First-principles data

ZrTe3 [P21/m, monoclinic]
functional: r2SCAN+rVV10
interlayer slip barrier per unit area: 2.27 meV/Å^2
sliding energy barrier (higher value if there are two interlayer gaps): 2.27 meV/Å^2

TaS2 [P63mc, hexagonal]
functional: r2SCAN+D4
interlayer slip barrier per unit area: 1.17 meV/Å^2
sliding energy barrier (higher value if there are two interlayer gaps): 1.17 meV/Å^2

CsIrP [P4/nmm, tetragonal]
functional: vdW-DF3-opt2
interlayer slip barrier per unit area: 0.13 meV/Å^2
sliding energy barrier (higher value if there are two interlayer gaps): 0.13 meV/Å^2

ThTe3 [P21/m, monoclinic]
functional: r2SCAN+rVV10
interlayer slip barrier per unit area: 2.71 meV/Å^2
sliding energy barrier (higher value if there are two interlayer gaps): 2.71 meV/Å^2

YCBr [C2/m, monoclinic]
functional: r2SCAN+D4
interlayer slip barrier per unit area: 0.66 meV/Å^2
sliding energy barrier (higher value if there are two interlayer gaps): 0.66 meV/Å^2

TaSeS [P3m1, trigonal]
functional: r2SCAN+D4
interlayer slip barrier per unit area: 1.08 meV/Å^2
sliding energy barrier (higher value if there are two interlayer gaps): 1.19 meV/Å^2

La2GeI2 [R-3m, rhombohedral]
functional: optB86b-vdW
interlayer slip barrier per unit area: 1.37 meV/Å^2

ZrF [R-3m]
functional: r2SCAN+rVV10
interlayer slip barrier per unit area: 7.69 meV/Å^2